Task: estimate the DFT (r2SCAN) result for CaRh3ZnGa [P-6m2].
Answer: ρλ product along the least favorable axis 19.6 ×10⁻¹⁶ Ω m²

Task: estimate the DFT (r2SCAN) result for Ge2Pd13 [P-1].
Answer: ρλ product along the least favorable axis 17.3 ×10⁻¹⁶ Ω m²

Q: What does DFT (r2SCAN) give for InPt2Sr5 [I4/mcm]?
A: The ρλ product along the least favorable axis is 62.8 ×10⁻¹⁶ Ω m².

Q: What does DFT (r2SCAN) give for Ca6In5Pd [Immm]?
A: The ρλ product along the least favorable axis is 15.7 ×10⁻¹⁶ Ω m².

Q: What does DFT (r2SCAN) give for Ge3Pd4Y2Zn [P-4m2]?
A: The ρλ product along the least favorable axis is 26.1 ×10⁻¹⁶ Ω m².

Task: estimate the DFT (r2SCAN) result for Ni3Zn [C2/m].
Answer: ρλ product along the least favorable axis 9.07 ×10⁻¹⁶ Ω m² and spin polarisation of the current 44 %

Q: What does DFT (r2SCAN) give for HfPt2ScSr [I-4m2]?
A: The ρλ product along the least favorable axis is 18.6 ×10⁻¹⁶ Ω m².

Task: estimate the DFT (r2SCAN) result for Au2YZr [Amm2].
Answer: ρλ product along the least favorable axis 40.2 ×10⁻¹⁶ Ω m²

Task: estimate the DFT (r2SCAN) result for CMgMnRh2 [P4/mmm].
Answer: ρλ product along the least favorable axis 38.1 ×10⁻¹⁶ Ω m²

Q: What does DFT (r2SCAN) give for Au2Ga3Pd [Pmc2_1]?
A: The ρλ product along the least favorable axis is 37.7 ×10⁻¹⁶ Ω m².

Q: What does DFT (r2SCAN) give for Cr3Se3S [Cm]?
A: The ρλ product along the least favorable axis is 84.3 ×10⁻¹⁶ Ω m² and the spin polarisation of the current is 100 %.

Task: estimate the DFT (r2SCAN) result for La2Pd2Al [P4/mbm].
Answer: ρλ product along the least favorable axis 19.5 ×10⁻¹⁶ Ω m²